DFT-PBEsol gives an In dopant on a Sn site (4-fold site) in γ-N4Sn3 (substituted fraction x = 1/12) (remark: doubtful) a total spin magnetic moment of the cell of 1 Bohr magnetons. WC predicts that a neutral vacant C site (6-fold site) in rhombohedral Al4C3 [R-3m] (+1.5% biaxial strain in the (0001) plane, 49-atom supercell) has a total spin magnetic moment of the cell of 2 Bohr magnetons and a largest local magnetic moment (spin contribution) of 0.045 Bohr magnetons. DFT (LDA) gives an In dopant on a Hf site in trigonal HfS2Se2Zr [P3m1] (biaxial ε_∥ = +2.4% on (0001), 25% In) (remark: doubtful) a total spin magnetic moment of the cell of 0.224 Bohr magnetons and a largest local magnetic moment (spin contribution) of 0.044 Bohr magnetons. PBEsol+D3(BJ) predicts that an Ag dopant on a Si site (site 2 of 2) in orthorhombic O8Si3Sn [Cmmm] (substituted fraction x = 1/6) (remark: doubtful) has a total spin magnetic moment of the cell of 0.500 Bohr magnetons and a largest local magnetic moment (spin contribution) of 0.159 Bohr magnetons.